In4Y3Ge in I4/mcm, tetragonal by DFT-r2SCAN => imaginary part of the dielectric constant due to interband transitions at 3 eV 14, imaginary part of the dielectric constant due to interband transitions at 5 eV 8.7
Rh2AgSe4 in Fd-3m, cubic by DFT-r2SCAN => imaginary part of the dielectric constant due to interband transitions at 3 eV 11, imaginary part of the dielectric constant due to interband transitions at 5 eV 5.8
BiSnLa4Se2 in P2/m, monoclinic by r2SCAN+rVV10 => imaginary part of the dielectric constant due to interband transitions at 3 eV 8.8, imaginary part of the dielectric constant due to interband transitions at 5 eV 7.9
Cu5PdLa2 in Cmcm, orthorhombic by DFT-r2SCAN => imaginary part of the dielectric constant due to interband transitions at 0.5 eV 94, imaginary part of the dielectric constant due to interband transitions at 0.75 eV 58, imaginary part of the dielectric constant due to interband transitions at 1 eV 39, imaginary part of the dielectric constant due to interband transitions at 1.25 eV 28, imaginary part of the dielectric constant due to interband transitions at 1.5 eV 20, imaginary part of the dielectric constant due to interband transitions at 2 eV 13
CoAl4 in Cmmm by DFT-r2SCAN => imaginary part of the dielectric constant due to interband transitions at 3 eV 20, imaginary part of the dielectric constant due to interband transitions at 5 eV 8.4
PdSr2 in C2/m, monoclinic by r2SCAN+rVV10 => imaginary part of the dielectric constant due to interband transitions at 0.5 eV 47, imaginary part of the dielectric constant due to interband transitions at 0.75 eV 37, imaginary part of the dielectric constant due to interband transitions at 1 eV 26, imaginary part of the dielectric constant due to interband transitions at 1.25 eV 20, imaginary part of the dielectric constant due to interband transitions at 1.5 eV 15, imaginary part of the dielectric constant due to interband transitions at 2 eV 8.8
Ca3Zn4Sn4 in Immm by DFT-r2SCAN => imaginary part of the dielectric constant due to interband transitions at 0.5 eV 33, imaginary part of the dielectric constant due to interband transitions at 0.75 eV 23, imaginary part of the dielectric constant due to interband transitions at 1 eV 17, imaginary part of the dielectric constant due to interband transitions at 1.25 eV 18, imaginary part of the dielectric constant due to interband transitions at 1.5 eV 25, imaginary part of the dielectric constant due to interband transitions at 2 eV 34
Ag4ScCa3 in P4/mmm, tetragonal by DFT-r2SCAN => imaginary part of the dielectric constant due to interband transitions at 3 eV 4.2, imaginary part of the dielectric constant due to interband transitions at 5 eV 3.8
Y6PTe5 in C2/m, monoclinic by r2SCAN+rVV10 => imaginary part of the dielectric constant due to interband transitions at 3 eV 3.2, imaginary part of the dielectric constant due to interband transitions at 5 eV 10
La2Pt3InSn4 in P-4m2 by DFT-r2SCAN => imaginary part of the dielectric constant due to interband transitions at 0.5 eV 46, imaginary part of the dielectric constant due to interband transitions at 0.75 eV 25, imaginary part of the dielectric constant due to interband transitions at 1 eV 18, imaginary part of the dielectric constant due to interband transitions at 1.25 eV 20, imaginary part of the dielectric constant due to interband transitions at 1.5 eV 19, imaginary part of the dielectric constant due to interband transitions at 2 eV 18
Ga2Au2Mg2Sr in R-3m, rhombohedral by DFT-r2SCAN => imaginary part of the dielectric constant due to interband transitions at 0.5 eV 52, imaginary part of the dielectric constant due to interband transitions at 0.75 eV 36, imaginary part of the dielectric constant due to interband transitions at 1 eV 27, imaginary part of the dielectric constant due to interband transitions at 1.25 eV 18, imaginary part of the dielectric constant due to interband transitions at 1.5 eV 11, imaginary part of the dielectric constant due to interband transitions at 2 eV 7.9
Al2Zn2Cu5 in C2/m, monoclinic by DFT-r2SCAN => imaginary part of the dielectric constant due to interband transitions at 3 eV 12, imaginary part of the dielectric constant due to interband transitions at 5 eV 6.7
Y2CrZnAs2O2 in P-4m2 by DFT-r2SCAN => imaginary part of the dielectric constant due to interband transitions at 3 eV 7.3, imaginary part of the dielectric constant due to interband transitions at 5 eV 8.7
AlRuHfSc in P4mm, tetragonal by DFT-r2SCAN => imaginary part of the dielectric constant due to interband transitions at 3 eV 19, imaginary part of the dielectric constant due to interband transitions at 5 eV 11
AlZn4Cu3La2 in P-4m2, tetragonal by DFT-r2SCAN => imaginary part of the dielectric constant due to interband transitions at 0.5 eV 126, imaginary part of the dielectric constant due to interband transitions at 0.75 eV 60, imaginary part of the dielectric constant due to interband transitions at 1 eV 34, imaginary part of the dielectric constant due to interband transitions at 1.25 eV 22, imaginary part of the dielectric constant due to interband transitions at 1.5 eV 16, imaginary part of the dielectric constant due to interband transitions at 2 eV 12
RhRuCaAs2 in I-4m2, tetragonal by DFT-r2SCAN => imaginary part of the dielectric constant due to interband transitions at 0.5 eV 14, imaginary part of the dielectric constant due to interband transitions at 0.75 eV 20, imaginary part of the dielectric constant due to interband transitions at 1 eV 24, imaginary part of the dielectric constant due to interband transitions at 1.25 eV 19, imaginary part of the dielectric constant due to interband transitions at 1.5 eV 16, imaginary part of the dielectric constant due to interband transitions at 2 eV 16
Zn2Co4Fe in Cmmm, orthorhombic by DFT-r2SCAN => imaginary part of the dielectric constant due to interband transitions at 3 eV 14, imaginary part of the dielectric constant due to interband transitions at 5 eV 5.4
La3Al4 in Immm by DFT-r2SCAN => imaginary part of the dielectric constant due to interband transitions at 0.5 eV 53, imaginary part of the dielectric constant due to interband transitions at 0.75 eV 39, imaginary part of the dielectric constant due to interband transitions at 1 eV 31, imaginary part of the dielectric constant due to interband transitions at 1.25 eV 20, imaginary part of the dielectric constant due to interband transitions at 1.5 eV 21, imaginary part of the dielectric constant due to interband transitions at 2 eV 20
Co3NbB2 in P6/mmm, hexagonal by DFT-r2SCAN => imaginary part of the dielectric constant due to interband transitions at 0.5 eV 59, imaginary part of the dielectric constant due to interband transitions at 0.75 eV 41, imaginary part of the dielectric constant due to interband transitions at 1 eV 31, imaginary part of the dielectric constant due to interband transitions at 1.25 eV 39, imaginary part of the dielectric constant due to interband transitions at 1.5 eV 39, imaginary part of the dielectric constant due to interband transitions at 2 eV 22
Y5SbTe5 in C2/m, monoclinic by r2SCAN+rVV10 => imaginary part of the dielectric constant due to interband transitions at 0.5 eV 4.9, imaginary part of the dielectric constant due to interband transitions at 0.75 eV 11, imaginary part of the dielectric constant due to interband transitions at 1 eV 3.9, imaginary part of the dielectric constant due to interband transitions at 1.25 eV 1.8, imaginary part of the dielectric constant due to interband transitions at 1.5 eV 1.1, imaginary part of the dielectric constant due to interband transitions at 2 eV 2.7
Al6CoSr in P4/mmm, tetragonal by DFT-r2SCAN => imaginary part of the dielectric constant due to interband transitions at 0.5 eV 82, imaginary part of the dielectric constant due to interband transitions at 0.75 eV 46, imaginary part of the dielectric constant due to interband transitions at 1 eV 23, imaginary part of the dielectric constant due to interband transitions at 1.25 eV 15, imaginary part of the dielectric constant due to interband transitions at 1.5 eV 10, imaginary part of the dielectric constant due to interband transitions at 2 eV 21
Al4Au4Ca in P42/nmc, tetragonal by DFT-r2SCAN => imaginary part of the dielectric constant due to interband transitions at 3 eV 12, imaginary part of the dielectric constant due to interband transitions at 5 eV 4.8
NiMg4Y in Pmma, orthorhombic by DFT-r2SCAN => imaginary part of the dielectric constant due to interband transitions at 0.5 eV 81, imaginary part of the dielectric constant due to interband transitions at 0.75 eV 53, imaginary part of the dielectric constant due to interband transitions at 1 eV 38, imaginary part of the dielectric constant due to interband transitions at 1.25 eV 31, imaginary part of the dielectric constant due to interband transitions at 1.5 eV 27, imaginary part of the dielectric constant due to interband transitions at 2 eV 20
ZrTaSe4 in C2/m by r2SCAN+rVV10 => imaginary part of the dielectric constant due to interband transitions at 0.5 eV 2.4, imaginary part of the dielectric constant due to interband transitions at 0.75 eV 2.7, imaginary part of the dielectric constant due to interband transitions at 1 eV 4.2, imaginary part of the dielectric constant due to interband transitions at 1.25 eV 8.1, imaginary part of the dielectric constant due to interband transitions at 1.5 eV 11, imaginary part of the dielectric constant due to interband transitions at 2 eV 10